Calculated properties

compound, space group, case, theory, remark, "binding energy to the dislocation (positive if they attract, charge 0) [eV]", "binding energy to the dislocation (positive if they attract, charge -1) [eV]"
Si, "Fd-3m, cubic", "Ir substituting for Si at an undissociated 60° dislocation, Burgers vector 1/2⟨110⟩, line along ⟨110⟩, glide plane (111), core structure: glide set, with a 5/7 ring and its core atoms paired along the line, one defect per 15.4 Å of line", r2SCAN, this method missed its lab check, 0.95, 1.40